Simulation summary

[CCSD(T)//ωB97X-D3(BJ)] the gas-phase dissociative ionization e⁻ + InMe2(NHMe) → InMe(NHMe) + CH3⁺ + 2 e⁻ (remark: not checked against measurements): 0 K thermochemical threshold energy = 12.54 eV
[PBE0-D3(BJ) on r2SCAN+rVV10 geometries] amorphous-phase Hf2Si2O5N2, reaction Si-O + HF → Si-F + H-O of one molecule with one Si-O bond, at one 1.68 Å bond picked as typical, with the attacked Si bonded to 2 O and 2 N, and the leaving O to 1 Si and 2 Hf at angles of 92° and 127° to the bond (remark: a learned potential made the glass; the attacked bond doesn't fully break): calculated zone-centre energy gap of the cell at the product geometry = 5.06 eV